First-principles data

Compound & Case & Theory & Remark & Enthalpy at 298 K relative to the separated reactants [kJ/mol] \\
\hline
product complex of the gas-phase ligand exchange Pt(MeCp)(CH3)3 + AlCl3 → Pt(MeCp)(CH3)2Cl + Al(CH3)Cl2 & 2S+1 = 1 & r2SCAN-D4//ωB97X-D3(BJ) & not checked against measurements & -58.6 \\